Computed values

Q: What does the study of a defect (r2SCAN, against HSE06's band edges) give for interstitial Sc in SrNb8O14 (space group Pbam)?
A: The defect formation enthalpy at mid-gap E$_F$ under the growth conditions most favourable to the defect is 1.03 eV and the interstitial formation energy at mid-gap (elemental reference) is -2.51 eV.

Q: What does the study of a defect (r2SCAN, against HSE06's band edges, with one trapped carrier's self-interaction removed) give for P on S's site in Bi2O2(SO4) (space group C2/c)?
A: The defect formation enthalpy at mid-gap E$_F$ under the growth conditions most favourable to the defect is -0.26 eV.

Q: What does the study of a defect (r2SCAN, against HSE06's band edges) give for tin replacing oxygen in triclinic Cu$_4$Mo$_5$O$_{17}$ (space group P$\bar{1}$, triclinic)?
A: The defect formation enthalpy at mid-gap E$_F$ under the growth conditions most favourable to the defect is 4.65 eV.

Q: What does the study of a defect (r2SCAN, against HSE06's band edges) give for the cadmium interstitial in monoclinic Cu$_2$Al$_2$TeS$_3$ (space group C2, monoclinic)?
A: The defect formation enthalpy at mid-gap E$_F$ under the growth conditions most favourable to the defect is 3.28 eV and the interstitial formation energy at mid-gap (elemental reference) is 2.52 eV.

Q: What does the study of a defect (r2SCAN, against HSE06's band edges) give for strontium replacing erbium in olivine Er$_2$ZnS$_4$?
A: The defect formation enthalpy at mid-gap E$_F$ under the growth conditions most favourable to the defect is 0.36 eV and the formation energy of the defect on its preferred site (Fermi level at midgap, most favourable chemical potentials) is 0.36 eV.

Q: What does the study of a defect (r2SCAN, against HSE06's band edges, with one trapped carrier's self-interaction removed) give for the magnesium interstitial in cubic SrCa$_3$O$_4$ (space group Pm$\bar{3}$m, cubic)?
A: The defect formation enthalpy at mid-gap E$_F$ under the growth conditions most favourable to the defect is 1.81 eV and the interstitial formation energy at mid-gap (elemental reference) is 1.70 eV.

Q: What does the study of a defect (r2SCAN, against HSE06's band edges) give for rhodium replacing tin in orthorhombic Ti$_2$Sn$_3$O$_{10}$ (space group Cmm2, orthorhombic)?
A: The defect formation enthalpy at mid-gap E$_F$ under the growth conditions most favourable to the defect is 0.44 eV.

Q: What does the study of a defect (r2SCAN+rVV10, against HSE06's band edges) give for the lithium interstitial in monoclinic HgCd$_2$Te$_3$ (space group Cc, monoclinic)?
A: The defect formation enthalpy at mid-gap E$_F$ under the growth conditions most favourable to the defect is 0.26 eV and the interstitial formation energy at mid-gap (elemental reference) is -1.35 eV.

Task: estimate the the study of a defect (r2SCAN, against HSE06's band edges) result for the copper interstitial in tetragonal Ag$_2$MgGeO$_4$ (space group I$\bar{4}$, tetragonal).
Answer: defect formation enthalpy at mid-gap E$_F$ under the growth conditions most favourable to the defect 1.60 eV and interstitial formation energy at mid-gap (elemental reference) 0.29 eV

Task: estimate the the study of a defect (r2SCAN, against HSE06's band edges) result for interstitial Co in Cd2Ge2AsP3 (space group C2).
Answer: defect formation enthalpy at mid-gap E$_F$ under the growth conditions most favourable to the defect 2.92 eV and interstitial formation energy at mid-gap (elemental reference) 1.68 eV

Task: estimate the the study of a defect (r2SCAN, against HSE06's band edges) result for interstitial H in diamond-cubic Ge (space group Fd-3m).
Answer: defect formation enthalpy at mid-gap E$_F$ under the growth conditions most favourable to the defect 2.27 eV

Q: What does the study of a defect (r2SCAN, against HSE06's band edges) give for Pt on Cu's site in Cu6Zn3Sn3Se4S8 (space group Cm)?
A: The defect formation enthalpy at mid-gap E$_F$ under the growth conditions most favourable to the defect is 2.16 eV.

Q: What does the study of a defect (r2SCAN+rVV10, against HSE06's band edges) give for the hydrogen interstitial in orthorhombic MgSnAsP (space group I2$_1$2$_1$2$_1$, orthorhombic)?
A: The defect formation enthalpy at mid-gap E$_F$ under the growth conditions most favourable to the defect is 1.30 eV.

Q: What does the study of a defect (r2SCAN+rVV10, against HSE06's band edges) give for the fluorine interstitial in monoclinic Hg$_2$CdTe$_3$ (space group Cc, monoclinic)?
A: The defect formation enthalpy at mid-gap E$_F$ under the growth conditions most favourable to the defect is 1.07 eV and the interstitial formation energy at mid-gap (elemental reference) is -2.21 eV.

Q: What does the study of a defect (r2SCAN, against HSE06's band edges, with one trapped carrier's self-interaction removed) give for scandium replacing titanium in tetragonal BaTiO$_3$?
A: The defect formation enthalpy at mid-gap E$_F$ under the growth conditions most favourable to the defect is -0.26 eV and the formation energy of the defect on its preferred site (Fermi level at midgap, most favourable chemical potentials) is -0.26 eV.

Q: What does the study of a defect (r2SCAN, against HSE06's band edges) give for tellurium replacing thorium in orthorhombic Th$_2$Se$_5$ (space group Pbcn, orthorhombic)?
A: The defect formation enthalpy at mid-gap E$_F$ under the growth conditions most favourable to the defect is 1.76 eV.

Task: estimate the the study of a defect (r2SCAN+rVV10, against HSE06's band edges) result for interstitial Cu in ZrSnO3 (space group R-3).
Answer: defect formation enthalpy at mid-gap E$_F$ under the growth conditions most favourable to the defect 1.49 eV and interstitial formation energy at mid-gap (elemental reference) 1.46 eV

Q: What does the study of a defect (r2SCAN, against HSE06's band edges, with one trapped carrier's self-interaction removed) give for a native scandium interstitial in monoclinic ScGa$_7$N$_8$ (space group Cm, monoclinic)?
A: The defect formation enthalpy at mid-gap E$_F$ under the growth conditions most favourable to the defect is 4.50 eV and the interstitial formation energy at mid-gap (elemental reference) is 1.45 eV.

Task: estimate the the study of a defect (r2SCAN, against HSE06's band edges) result for chromium replacing tin in orthorhombic Sn$_7$GeO$_{16}$ (space group Immm, orthorhombic).
Answer: defect formation enthalpy at mid-gap E$_F$ under the growth conditions most favourable to the defect 0.50 eV

Task: estimate the the study of a defect (r2SCAN, against HSE06's band edges) result for cadmium replacing bismuth in orthorhombic Bi$_{24}$V$_2$O$_{41}$ (space group P222, orthorhombic).
Answer: defect formation enthalpy at mid-gap E$_F$ under the growth conditions most favourable to the defect 0.00 eV

Q: What does the study of a defect (r2SCAN, against HSE06's band edges, with one trapped carrier's self-interaction removed) give for a missing calcium atom in calcium ferrite-type CaAl$_2$O$_4$?
A: The defect formation enthalpy at mid-gap E$_F$ under the growth conditions most favourable to the defect is -1.46 eV.

Q: What does the study of a defect (r2SCAN+rVV10, against HSE06's band edges) give for nickel replacing magnesium in monoclinic Mg$_2$Sn$_2$AsP$_3$ (space group C2, monoclinic)?
A: The defect formation enthalpy at mid-gap E$_F$ under the growth conditions most favourable to the defect is 1.56 eV and the formation energy of the defect on its preferred site (Fermi level at midgap, most favourable chemical potentials) is 1.56 eV.

Task: estimate the the study of a defect (r2SCAN, against HSE06's band edges) result for the silver interstitial in orthorhombic Y$_2$W$_3$O$_{12}$.
Answer: defect formation enthalpy at mid-gap E$_F$ under the growth conditions most favourable to the defect 0.74 eV and interstitial formation energy at mid-gap (elemental reference) 0.74 eV

Task: estimate the the study of a defect (r2SCAN+rVV10, against HSE06's band edges) result for the sodium interstitial in tetragonal BeGeSb$_2$ (space group I$\bar{4}$2d, tetragonal).
Answer: defect formation enthalpy at mid-gap E$_F$ under the growth conditions most favourable to the defect 1.25 eV and interstitial formation energy at mid-gap (elemental reference) 0.38 eV